- orthorhombic SrCd$_{2}$(1 1 0) surface (space group Imma), film thickness 4.3 Å: WC (remark: doubtful) density of electronic states g(E) within roughly 0.2 eV on either side of the Fermi level 0.378 states/eV per atom
- La$_{6}$CSb$_{2}$, (111)-oriented slab, approximately 12 Å thick, indexed in the ordered unit cell, with Gd on the outermost La sites: HSE12s density of electronic states g(E) within roughly 0.2 eV on either side of the Fermi level 0.575 states/eV per atom, spin polarisation of the electronic states near the Fermi level 21.26 %, max. atomic spin moment m$_{s}$ 7.085 Bohr magnetons
- triclinic ZrTiSi$_{4}$(0 1 0) surface (space group P$\bar{1}$), film thickness 15.1 Å: WC density of electronic states g(E) within roughly 0.2 eV on either side of the Fermi level 0.383 states/eV per atom
- rhombohedral Mn$_{2}$Bi$_{3}$ (space group R$\bar{3}$c): r2SCAN density of electronic states g(E) within roughly 0.2 eV on either side of the Fermi level 0.529 states/eV per atom, spin polarisation of the electronic states near the Fermi level -22.23 %, max. atomic spin moment m$_{s}$ 3.968 Bohr magnetons
- orthorhombic Ba$_{4}$ZnO(1 0 0) surface (space group Cmcm), film thickness 10.2 Å: vdW-DF2 density of electronic states g(E) within roughly 0.2 eV on either side of the Fermi level 0.619 states/eV per atom
- SrCaAuAg, (110) film, about 8 Å thick, with Hg for the outermost Ag: HSE06 density of electronic states g(E) within roughly 0.2 eV on either side of the Fermi level 0.692 states/eV per atom
- monoclinic NiPS(0 1 0) surface (space group P2$_{1}$/c), film thickness 10.9 Å: r2SCAN density of electronic states g(E) within roughly 0.2 eV on either side of the Fermi level 0.338 states/eV per atom
- tetragonal SrAu$_{2}$Zn$_{2}$(1 0 0) surface (space group I4/mmm), film thickness 6.3 Å: r2SCAN (remark: doubtful) density of electronic states g(E) within roughly 0.2 eV on either side of the Fermi level 0.376 states/eV per atom
- LaAu2ZnAl (space group I-4m2), (100) surface, 4.2 Å film: r2SCAN density of electronic states g(E) within roughly 0.2 eV on either side of the Fermi level 1.183 states/eV per atom
- tetragonal Y$_{3}$Fe$_{2}$B$_{2}$N$_{3}$(1 0 0) surface (space group I4/mmm), film thickness 6.8 Å: LDA density of electronic states g(E) within roughly 0.2 eV on either side of the Fermi level 0.542 states/eV per atom, spin polarisation of the electronic states near the Fermi level -41.58 %, max. atomic spin moment m$_{s}$ 2.045 Bohr magnetons
- Sn2Te3 (space group R-3m), sheet, 1 layer: r2SCAN+rVV10 (remark: doubtful) density of electronic states g(E) within roughly 0.2 eV on either side of the Fermi level 0.474 states/eV per atom
- tetragonal NbPd$_{2}$Al$_{3}$ (space group P4/mmm): HSE06 density of electronic states g(E) within roughly 0.2 eV on either side of the Fermi level 0.245 states/eV per atom
- SbP (space group P-1), sheet, 1 layer: rVV10 density of electronic states g(E) within roughly 0.2 eV on either side of the Fermi level 0.128 states/eV per atom
- CuSn2 (space group Pnma), (100) surface, 8.0 Å film: SG4 density of electronic states g(E) within roughly 0.2 eV on either side of the Fermi level 0.477 states/eV per atom
- VIr8Ni2 (space group C2/m), (100) surface, 19.5 Å film: HSE06 density of electronic states g(E) within roughly 0.2 eV on either side of the Fermi level 0.673 states/eV per atom
- VCr5 (space group Cmmm), (100) surface, 12.0 Å film: TM density of electronic states g(E) within roughly 0.2 eV on either side of the Fermi level 0.783 states/eV per atom
- tetragonal Ni$_{4}$Zn(1 0 1) surface (space group I4/m), film thickness 8.9 Å: r2SCAN density of electronic states g(E) within roughly 0.2 eV on either side of the Fermi level 0.906 states/eV per atom, spin polarisation of the electronic states near the Fermi level -64.85 %, max. atomic spin moment m$_{s}$ 0.813 Bohr magnetons
- C40 TaSi2 (space group P6422), (11-20) surface, 10.3 Å film: PBEsol density of electronic states g(E) within roughly 0.2 eV on either side of the Fermi level 0.484 states/eV per atom
- hexagonal Ti$_{4}$SnN$_{2}$O(11$\bar{2}$0) surface (space group P$\bar{6}$m2), film thickness 7.6 Å: PBEsol density of electronic states g(E) within roughly 0.2 eV on either side of the Fermi level 0.634 states/eV per atom
- Ag$_{2}$Cu$_{3}$, (101)-oriented slab, ca. 8 Å thick, outermost silver exchanged for titanium: PBEsol density of electronic states g(E) within roughly 0.2 eV on either side of the Fermi level 0.669 states/eV per atom, spin polarisation of the electronic states near the Fermi level 10.80 %, max. atomic spin moment m$_{s}$ 0.438 Bohr magnetons
- SrPd5Bi2 (space group Immm), (001) surface, 5.7 Å film: HSE06 density of electronic states g(E) within roughly 0.2 eV on either side of the Fermi level 0.614 states/eV per atom
- tetragonal Pt$_{2}$NiZn(1 0 0) surface (space group I4/mmm), film thickness 9.7 Å: AM05 density of electronic states g(E) within roughly 0.2 eV on either side of the Fermi level 1.004 states/eV per atom, spin polarisation of the electronic states near the Fermi level -57.49 %, max. atomic spin moment m$_{s}$ 0.718 Bohr magnetons
- La$_{6}$AlSb$_{2}$, (10$\bar{1}$0)-oriented slab, ca. 7 Å thick, in the ordered crystal's own setting: PBEsol density of electronic states g(E) within roughly 0.2 eV on either side of the Fermi level 1.623 states/eV per atom
- orthorhombic SrCa$_{2}$In$_{2}$Ge(0 1 0) surface (space group Cmcm), film thickness 5.8 Å: HISS density of electronic states g(E) within roughly 0.2 eV on either side of the Fermi level 0.362 states/eV per atom